DFT results

| crystal | case | theory | remark | C 1s core-electron binding energy (CEBE) from the adsorbate-free substrate's vacuum level on a scale anchored to one measured line [eV] |
|---|---|---|---|---|
| α-cristobalite SiO2 (101) with silanol number α_OH = 4.9 nm⁻² (single silanols) | C atom (in C6H19HfInN3O2; bonded to 3 H and N; 4.9 Å above the adsorbate-free surface's top heavy atom; one of 5 alike) of the adsorbed product of the step In-O-H* + Hf(NMe2)4 → In-O-Hf(NMe2)3* + HNMe2 (earlier: InMe3 binds at O-H and loses Me as CH4, then H2O replaces the grafted group's Me with OH, releasing CH4 (twice)), coverage 0.61 per nm² | PBEsol ΔSCF on r²SCAN+rVV10 geometries | its lab check passed, but had no case like this; the product may have lower forms | 291.77 |